Calculated properties

HfZrO4 (Pc), C on O's site next to Si on Hf's site, polar orthorhombic phase, Hf and Zr in alternate (001) planes, charge -1, spin 1/2, on the O site with 2 Hf and 2 Zr at a mean 2.19 Å, about C1 symmetry, nucleus: O with 2 Zr at 2.03 to 2.12 Å and 1 Hf at 2.04 Å, 2.48 Å from the atom with the most spin
functional: r2SCAN on HSE06 geometries
remark: this charge is never the stable one
¹⁷O nuclear quadrupole coupling e²Qq/h: -0.95 MHz
integrated spin magnetization in the atom's Voronoi volume: 0.066 electrons